DFT results

With PBEsol, we obtain for TaAl2 in Fm-3m a density of states within about 0.2 eV of the Fermi level of 1.056 states/eV per atom and a mean Fermi velocity of 3.707 10⁵ m/s.
With r2SCAN, we obtain for Al2La3O9Ti in Cmmm (+0.8% equibiaxial strain in (001)) a volume of 11 Å³ per atom.
Calculations on CdZn6O7 in Imm2 with MACE-MPA-0 (machine-learned potential) (remark: without LO-TO splitting) yield a highest zone-center phonon of 514 cm⁻¹.
Calculations on ordered Ga0.375Al0.625N in P3m1 (P3m1 site ordering, fraction of unlike pairs = 12%) with WC (remark: doubtful: it includes the strain energy of another functional's geometry) yield a formation energy of -1.1 eV per atom.
Calculations on MnO6SnSr2 in P4/mmm with PBEsol (remark: not the ground state; doubtful) yield a density of states within about 0.2 eV of the Fermi level of 0.184 states/eV per atom and a spin polarisation near the Fermi level of 83.87 %.
Calculations on Al2As5B2Ga in Imm2 with PBEsol yield a lowest optical phonon at the zone centre (negative if imaginary) of 63.29 cm⁻¹.
With MACE-MPA-0 (machine-learned potential), we obtain for O5TiW in Pmn21 (remark: without LO-TO splitting) a highest zone-center phonon of 880 cm⁻¹.
With PBE, we obtain for Ag2CuSn in Pmm2 a density of states within about 0.2 eV of the Fermi level of 0.269 states/eV per atom.